Calculated properties

HSE gives HfMo3Se2Te6 (space group P3m1) (+1.2% uniaxial strain parallel to [0001]) a computed bandgap energy of 0.00 eV.
HSE gives MnAu7 (space group I4/mmm) a computed bandgap energy of 0.00 eV.